| Formula | Space group | System | Functional | Surface energy [J/m²] |
|---|---|---|---|---|
| (11-20)-oriented ZrCuSn surface | P63mc, #186 | 8.8 Å film | r2SCAN+D3(BJ)-ATM | 1.70 |
| (10-10)-oriented Ru3CuAl2 surface | P-3m1, #164 | 7.3 Å film | PET-OMat-S (machine-learned potential) | 2.02 |
| (11-20)-oriented W2RuIr4Cu surface | P3m1, #156 | 5.5 Å film | DFT (r2SCAN) | 3.12 |
| Ni2B | Pnma | (001) surface, 12.5 Å film | PET-OMat-S (machine-learned potential) | 2.23 |